Simulation summary

crystal  system  functional  remark  result
gaseous Ge(SiH3)2  name: bis(silyl)germanium  ωB97X-D3(BJ)  -  Hirshfeld charge on the Ge atom 0.11 e; Hirshfeld charge on each silyl ligand -0.06 e
gaseous GeCl(OH)3⁺  doublet, cation of: chlorotrihydroxygermane  ωB97X-D3(BJ)  -  Hirshfeld charge on the Ge atom 0.74 e; Hirshfeld charge on the Cl atom 0.18 e; least positive Hirshfeld charge on one hydroxo ligand -0.03 e; most positive Hirshfeld charge on one hydroxo ligand 0.14 e; Hirshfeld spin population on the Ge atom 0.01; Hirshfeld spin population on the Cl atom 0.49
gaseous Ge(NH2)3  name: triamidogermanium  ωB97X-D3(BJ)  -  Hirshfeld charge on the Ge atom 0.35 e; Hirshfeld charge on each amido ligand -0.12 e; Hirshfeld spin population on the Ge atom 0.59; Hirshfeld spin population on each amido ligand 0.14
gaseous GeCl4(PMe3)⁻  doublet, anion of: tetrachloro(trimethylphosphine)germanium  ωB97X-D3(BJ)  -  Hirshfeld charge on the Ge atom 0.21 e; least positive Hirshfeld charge on one Cl atom -0.36 e; most positive Hirshfeld charge on one Cl atom -0.26 e; Hirshfeld charge on the trimethylphosphine ligand 0.11 e; Hirshfeld spin population on the Ge atom 0.36; lowest Hirshfeld spin population on one Cl atom 0.03
gaseous GeN⁺  triplet, cation of: germanium mononitride  ωB97X-D3(BJ)  -  Hirshfeld charge on the Ge atom 1.01 e; Hirshfeld charge on the N atom -0.01 e; Hirshfeld spin population on the Ge atom 0.29; Hirshfeld spin population on the N atom 1.71
gaseous GeH3(OtBu)⁻  doublet, anion of: (tert-butoxy)germane  ωB97X-D3(BJ)  the ion is at best metastable  Hirshfeld charge on the Ge atom -0.03 e; least positive Hirshfeld charge on one lone H on the central Ge -0.19 e; most positive Hirshfeld charge on one lone H on the central Ge -0.13 e; Hirshfeld charge on the tert-butoxo ligand -0.52 e; Hirshfeld spin population on the Ge atom 0.55; lowest Hirshfeld spin population on one lone H on the central Ge 0.01
gaseous GeH3(NMe2)⁺  doublet, cation of: (dimethylamino)germane  ωB97X-D3(BJ)  -  Hirshfeld charge on the Ge atom 0.47 e; Hirshfeld charge on each lone H on the central Ge -0.01 e; Hirshfeld charge on the dimethylamido ligand 0.55 e; Hirshfeld spin population on the Ge atom 0.03; Hirshfeld spin population on each lone H on the central Ge 0.01; Hirshfeld spin population on the dimethylamido ligand 0.95
gaseous GeF4(NHMe2)  name: (dimethylamine)tetrafluorogermanium  ωB97X-D3(BJ)  -  Hirshfeld charge on the Ge atom 0.63 e; least positive Hirshfeld charge on one F atom -0.26 e; most positive Hirshfeld charge on one F atom -0.23 e; Hirshfeld charge on the dimethylamine ligand 0.33 e